Computed values

Q: What does mBEEF give for a neutral C vacancy (site 2 of 2) in Nb2CN (space group P3m1) (32-atom cell)?
A: The electronic DOS in a window of about ±0.4 eV centered on the Fermi energy is 0.383 states/eV per atom.

Q: What does GGA-PBEsol give for neutral V_Te in Ga2InTe4 (space group I-4, No. 82) (35-atom cell)?
A: The electronic DOS in a window of about ±0.4 eV centered on the Fermi energy is 0.237 states/eV per atom.